Simulation summary

MnTaS₄ (space group No. 12) / r2SCAN+rVV10 / Ta quadrupolar coupling magnitude 1117 MHz / Ta NQR frequency ν_NQR (highest line) 222 MHz
BaMg (space group No. 74) / r2SCAN meta-GGA / Mg quadrupolar coupling magnitude 1.33 MHz / Mg NQR frequency ν_NQR (highest line) 0.362 MHz
MnPtAsO₆ (space group No. 15) / r2SCAN+U / As quadrupolar coupling magnitude 30.4 MHz / As NQR frequency ν_NQR (highest line) 15.8 MHz
KCu(HSeO₃)₂Br (space group No. 13) / r2SCAN+U / Cu quadrupolar coupling magnitude 89.6 MHz / Cu NQR frequency ν_NQR (highest line) 46.3 MHz / EFG V_zz (H) 2.75 ×10²¹ V/m² / η_Q(H) 0.14 / H quadrupolar coupling magnitude 0.190 MHz / H NQR frequency ν_NQR (highest line) 0.149 MHz
CsOsOBr₄ (space group No. 12) / r2SCAN+rVV10 / O quadrupolar coupling magnitude 3.30 MHz / O NQR frequency ν_NQR (highest line) 0.985 MHz
antiperovskite Mn₃InN (space group No. 221) / r2SCAN meta-GGA / In quadrupolar coupling magnitude 44.2 MHz / In NQR frequency ν_NQR (highest line) 7.37 MHz / EFG V_zz (N) -0.08 ×10²¹ V/m² / η_Q(N) 0.00 / N quadrupolar coupling magnitude 0.041 MHz / N NQR frequency ν_NQR (highest line) 0.031 MHz
Y₃Mg₃PtCuGa (space group No. 174) / r2SCAN meta-GGA / Ga quadrupolar coupling magnitude 12.5 MHz / Ga NQR frequency ν_NQR (highest line) 6.27 MHz
Nb₃Zn₂N (space group No. 213) / r2SCAN meta-GGA / Zn quadrupolar coupling magnitude 8.40 MHz / Zn NQR frequency ν_NQR (highest line) 2.52 MHz / EFG V_zz (N) -0.47 ×10²¹ V/m² / η_Q(N) 0.00 / N quadrupolar coupling magnitude 0.232 MHz / N NQR frequency ν_NQR (highest line) 0.174 MHz
RbMoBr₃Cl₃ (space group No. 8) / r2SCAN+U+rVV10 / Mo quadrupolar coupling magnitude 5.48 MHz / Mo NQR frequency ν_NQR (highest line) 1.64 MHz
BaLuCuFeO₅ (space group No. 99) / r2SCAN+U / Lu quadrupolar coupling magnitude 98.1 MHz / Lu NQR frequency ν_NQR (highest line) 21.0 MHz / EFG V_zz (Cu) -8.27 ×10²¹ V/m² / η_Q(Cu) 0.00 / Cu quadrupolar coupling magnitude 44.0 MHz / Cu NQR frequency ν_NQR (highest line) 22.0 MHz
Ru₂HfSi (space group No. 123) / r2SCAN meta-GGA / Hf quadrupolar coupling magnitude 518 MHz / Hf NQR frequency ν_NQR (highest line) 111 MHz / EFG V_zz (Si) 2.16 ×10²¹ V/m² / η_Q(Si) 0.00
CsV2O4(IO3)3 (space group Ima2) / r2SCAN meta-GGA / V quadrupolar coupling magnitude 8.93 MHz / V NQR frequency ν_NQR (highest line) 1.74 MHz
Cs₂ThW₃O₁₂ (space group No. 166) / r2SCAN meta-GGA / Th quadrupolar coupling magnitude 63.7 MHz / Th NQR frequency ν_NQR (highest line) 19.1 MHz / EFG V_zz (W) -26.9 ×10²¹ V/m² / η_Q(W) 0.37
NaMgBr₂Cl (space group No. 63) / r2SCAN meta-GGA / Mg quadrupolar coupling magnitude 0.730 MHz / Mg NQR frequency ν_NQR (highest line) 0.210 MHz / EFG V_zz (Br) -12.8 ×10²¹ V/m² / η_Q(Br) 0.32 / Br quadrupolar coupling magnitude 95.9 MHz / Br NQR frequency ν_NQR (highest line) 48.8 MHz
BaVOF₄ (space group No. 29) / r2SCAN+U / V quadrupolar coupling magnitude 4.89 MHz / V NQR frequency ν_NQR (highest line) 1.04 MHz / EFG V_zz (O) -2.04 ×10²¹ V/m² / η_Q(O) 0.94 / O quadrupolar coupling magnitude 1.26 MHz / O NQR frequency ν_NQR (highest line) 0.337 MHz
BiSc2MoO8 (space group Cmmm) / r2SCAN meta-GGA / Sc quadrupolar coupling magnitude 15.4 MHz / Sc NQR frequency ν_NQR (highest line) 3.29 MHz / EFG V_zz (Mo) 3.21 ×10²¹ V/m² / η_Q(Mo) 0.29 / Mo quadrupolar coupling magnitude 1.71 MHz / Mo NQR frequency ν_NQR (highest line) 0.503 MHz